First-principles data

Task: estimate the r2SCAN meta-GGA result for monoclinic SrSiN2 (P21/c).
Answer: mean atoms-in-molecules (AIM) basin volume for Sr 17.2 Å³, mean atoms-in-molecules (AIM) basin volume for Si 3.2 Å³ and mean atoms-in-molecules (AIM) basin volume for N 17.3 Å³

Q: What does r2SCAN meta-GGA give for orthorhombic ScTi5Rh6 (Cmmm)?
A: The mean atoms-in-molecules (AIM) basin volume for Sc is 10.1 Å³, the mean atoms-in-molecules (AIM) basin volume for Ti is 9.8 Å³ and the mean atoms-in-molecules (AIM) basin volume for Rh is 20.5 Å³.

Task: estimate the r2SCAN meta-GGA result for UNi2B2C (I4/mmm).
Answer: mean atoms-in-molecules (AIM) basin volume for U 17.6 Å³, mean atoms-in-molecules (AIM) basin volume for Ni 11.3 Å³, mean atoms-in-molecules (AIM) basin volume for B 6.4 Å³ and mean atoms-in-molecules (AIM) basin volume for C 11.7 Å³

Q: What does r2SCAN meta-GGA give for trigonal Ba2La2Mg2TiWO12 (P-3m1)?
A: The mean atoms-in-molecules (AIM) basin volume for Ba is 20.6 Å³, the mean atoms-in-molecules (AIM) basin volume for La is 18.4 Å³, the mean atoms-in-molecules (AIM) basin volume for Mg is 4.4 Å³, the mean atoms-in-molecules (AIM) basin volume for Ti is 6.4 Å³, the mean atoms-in-molecules (AIM) basin volume for W is 8.3 Å³ and the mean atoms-in-molecules (AIM) basin volume for O is 12.6 Å³.

Q: What does r2SCAN+rVV10 give for orthorhombic BaGa2Te2S2 (Cccm)?
A: The mean atoms-in-molecules (AIM) basin volume for Ba is 28.6 Å³, the mean atoms-in-molecules (AIM) basin volume for Ga is 14.8 Å³, the mean atoms-in-molecules (AIM) basin volume for Te is 42.4 Å³ and the mean atoms-in-molecules (AIM) basin volume for S is 34.0 Å³.

Task: estimate the r2SCAN meta-GGA result for hexagonal Ti4AlC2Sb (P-6m2).
Answer: mean atoms-in-molecules (AIM) basin volume for Ti 9.9 Å³, mean atoms-in-molecules (AIM) basin volume for Al 23.3 Å³, mean atoms-in-molecules (AIM) basin volume for C 13.6 Å³ and mean atoms-in-molecules (AIM) basin volume for Sb 25.0 Å³

Task: estimate the r2SCAN+U result for Li2MgMnF6 (R3).
Answer: mean atoms-in-molecules (AIM) basin volume for Li 3.0 Å³, mean atoms-in-molecules (AIM) basin volume for Mg 4.5 Å³, mean atoms-in-molecules (AIM) basin volume for Mn 9.9 Å³ and mean atoms-in-molecules (AIM) basin volume for F 14.0 Å³

Task: estimate the r2SCAN meta-GGA result for orthorhombic Zr3Ni3Zn (Cmcm).
Answer: mean atoms-in-molecules (AIM) basin volume for Zr 15.1 Å³, mean atoms-in-molecules (AIM) basin volume for Ni 17.4 Å³ and mean atoms-in-molecules (AIM) basin volume for Zn 15.3 Å³

Q: What does r2SCAN+U+rVV10 give for FeSb2O3Br2 (P-1)?
A: The mean atoms-in-molecules (AIM) basin volume for Fe is 10.7 Å³, the mean atoms-in-molecules (AIM) basin volume for Sb is 21.9 Å³, the mean atoms-in-molecules (AIM) basin volume for O is 13.3 Å³ and the mean atoms-in-molecules (AIM) basin volume for Br is 35.0 Å³.

Q: What does r2SCAN+rVV10 give for monoclinic Rb2BaSn2Te4 (C2/m)?
A: The mean atoms-in-molecules (AIM) basin volume for Rb is 29.8 Å³, the mean atoms-in-molecules (AIM) basin volume for Ba is 29.0 Å³, the mean atoms-in-molecules (AIM) basin volume for Sn is 28.6 Å³ and the mean atoms-in-molecules (AIM) basin volume for Te is 51.7 Å³.

Q: What does r2SCAN meta-GGA give for monoclinic AuSbOSe (P21)?
A: The mean atoms-in-molecules (AIM) basin volume for Au is 32.1 Å³, the mean atoms-in-molecules (AIM) basin volume for Sb is 23.9 Å³, the mean atoms-in-molecules (AIM) basin volume for O is 15.9 Å³ and the mean atoms-in-molecules (AIM) basin volume for Se is 29.2 Å³.

Q: What does r2SCAN meta-GGA give for Au2MnSn (P4/mmm)?
A: The mean atoms-in-molecules (AIM) basin volume for Au is 22.1 Å³, the mean atoms-in-molecules (AIM) basin volume for Mn is 11.8 Å³ and the mean atoms-in-molecules (AIM) basin volume for Sn is 19.5 Å³.

Task: estimate the r2SCAN meta-GGA result for monoclinic Sc6PTe5 (C2/m).
Answer: mean atoms-in-molecules (AIM) basin volume for Sc 12.3 Å³, mean atoms-in-molecules (AIM) basin volume for P 29.8 Å³ and mean atoms-in-molecules (AIM) basin volume for Te 38.2 Å³

Task: estimate the r2SCAN meta-GGA result for triclinic CaAs3 (P-1).
Answer: mean atoms-in-molecules (AIM) basin volume for Ca 14.6 Å³ and mean atoms-in-molecules (AIM) basin volume for As 26.4 Å³

Q: What does r2SCAN meta-GGA give for orthorhombic Ca2Ag2In (Immm)?
A: The mean atoms-in-molecules (AIM) basin volume for Ca is 15.7 Å³, the mean atoms-in-molecules (AIM) basin volume for Ag is 29.7 Å³ and the mean atoms-in-molecules (AIM) basin volume for In is 35.4 Å³.

Task: estimate the r2SCAN meta-GGA result for cubic PtZnBi (F-43m).
Answer: mean atoms-in-molecules (AIM) basin volume for Pt 24.4 Å³, mean atoms-in-molecules (AIM) basin volume for Zn 15.1 Å³ and mean atoms-in-molecules (AIM) basin volume for Bi 24.7 Å³

Task: estimate the r2SCAN meta-GGA result for Zr3PtC (Imma).
Answer: mean atoms-in-molecules (AIM) basin volume for Zr 14.3 Å³, mean atoms-in-molecules (AIM) basin volume for Pt 32.1 Å³ and mean atoms-in-molecules (AIM) basin volume for C 14.9 Å³

Task: estimate the r2SCAN meta-GGA result for Sr2Pt3GaSi4 (P-4m2).
Answer: mean atoms-in-molecules (AIM) basin volume for Sr 16.9 Å³, mean atoms-in-molecules (AIM) basin volume for Pt 25.3 Å³, mean atoms-in-molecules (AIM) basin volume for Ga 16.4 Å³ and mean atoms-in-molecules (AIM) basin volume for Si 14.7 Å³

Task: estimate the r2SCAN+rVV10 result for V2SeS3 (C2/m).
Answer: mean atoms-in-molecules (AIM) basin volume for V 8.9 Å³, mean atoms-in-molecules (AIM) basin volume for Se 25.1 Å³ and mean atoms-in-molecules (AIM) basin volume for S 23.5 Å³

Task: estimate the r2SCAN+rVV10 result for trigonal C6H15N3OP2 (P-3).
Answer: mean atoms-in-molecules (AIM) basin volume for C 9.6 Å³, mean atoms-in-molecules (AIM) basin volume for H 6.4 Å³, mean atoms-in-molecules (AIM) basin volume for P 9.9 Å³, mean atoms-in-molecules (AIM) basin volume for O 20.2 Å³ and mean atoms-in-molecules (AIM) basin volume for N 11.9 Å³

Task: estimate the r2SCAN meta-GGA result for Pb2(SO4)F2 (C2/c).
Answer: mean atoms-in-molecules (AIM) basin volume for Pb 20.5 Å³, mean atoms-in-molecules (AIM) basin volume for S 3.5 Å³, mean atoms-in-molecules (AIM) basin volume for O 14.6 Å³ and mean atoms-in-molecules (AIM) basin volume for F 13.8 Å³

Q: What does r2SCAN meta-GGA give for OsSbS (P21/c)?
A: The mean atoms-in-molecules (AIM) basin volume for Os is 17.6 Å³, the mean atoms-in-molecules (AIM) basin volume for Sb is 20.8 Å³ and the mean atoms-in-molecules (AIM) basin volume for S is 17.7 Å³.

Task: estimate the r2SCAN meta-GGA result for trigonal K3RuO5 (P3121).
Answer: mean atoms-in-molecules (AIM) basin volume for K 19.4 Å³, mean atoms-in-molecules (AIM) basin volume for Ru 10.7 Å³ and mean atoms-in-molecules (AIM) basin volume for O 16.9 Å³

Q: What does r2SCAN meta-GGA give for CsDy2Cu3S5 (Cmcm)?
A: The mean atoms-in-molecules (AIM) basin volume for Cs is 32.4 Å³, the mean atoms-in-molecules (AIM) basin volume for Dy is 15.2 Å³, the mean atoms-in-molecules (AIM) basin volume for Cu is 14.1 Å³ and the mean atoms-in-molecules (AIM) basin volume for S is 25.5 Å³.

Task: estimate the r2SCAN meta-GGA result for orthorhombic Mg2Pb (magnesium plumbide) (Pnma).
Answer: mean atoms-in-molecules (AIM) basin volume for Mg 8.8 Å³ and mean atoms-in-molecules (AIM) basin volume for Pb 56.6 Å³

Task: estimate the r2SCAN meta-GGA result for monoclinic CrMn5Ru2 (C2).
Answer: mean atoms-in-molecules (AIM) basin volume for Cr 12.0 Å³, mean atoms-in-molecules (AIM) basin volume for Mn 12.1 Å³ and mean atoms-in-molecules (AIM) basin volume for Ru 18.6 Å³

Task: estimate the r2SCAN meta-GGA result for hexagonal EuLuSi4N7 (P63mc).
Answer: mean atoms-in-molecules (AIM) basin volume for Eu 18.5 Å³, mean atoms-in-molecules (AIM) basin volume for Lu 11.5 Å³, mean atoms-in-molecules (AIM) basin volume for Si 3.3 Å³ and mean atoms-in-molecules (AIM) basin volume for N 15.2 Å³

Task: estimate the r2SCAN meta-GGA result for hexagonal NiGaCm3S7 (P63).
Answer: mean atoms-in-molecules (AIM) basin volume for Ni 10.5 Å³, mean atoms-in-molecules (AIM) basin volume for Ga 11.6 Å³, Bader basin volume averaged over Cm sites 19.1 Å³ and mean atoms-in-molecules (AIM) basin volume for S 25.0 Å³

Q: What does r2SCAN meta-GGA give for tetragonal CaRh4As3 (P4/mmm)?
A: The mean atoms-in-molecules (AIM) basin volume for Ca is 13.2 Å³, the mean atoms-in-molecules (AIM) basin volume for Rh is 17.5 Å³ and the mean atoms-in-molecules (AIM) basin volume for As is 17.3 Å³.

Q: What does r2SCAN+rVV10 give for K3Bi2NpS6 (C2/m)?
A: The mean atoms-in-molecules (AIM) basin volume for K is 20.9 Å³, the mean atoms-in-molecules (AIM) basin volume for Bi is 22.3 Å³, the mean atoms-in-molecules (AIM) basin volume for Np is 21.4 Å³ and the mean atoms-in-molecules (AIM) basin volume for S is 32.4 Å³.

Q: What does r2SCAN meta-GGA give for orthorhombic ScAgSi (Pnma)?
A: The mean atoms-in-molecules (AIM) basin volume for Sc is 11.6 Å³, the mean atoms-in-molecules (AIM) basin volume for Ag is 19.8 Å³ and the mean atoms-in-molecules (AIM) basin volume for Si is 21.7 Å³.

Q: What does r2SCAN+rVV10 give for trigonal CaCd2Sb2 (P-3m1)?
A: The mean atoms-in-molecules (AIM) basin volume for Ca is 15.3 Å³, the mean atoms-in-molecules (AIM) basin volume for Cd is 23.5 Å³ and the mean atoms-in-molecules (AIM) basin volume for Sb is 39.8 Å³.